FrLiHgSe₂(1 0 0) slab [No. 119], thickness t = 4.4 Å by HSE03 → calculated band-gap energy 2.32 eV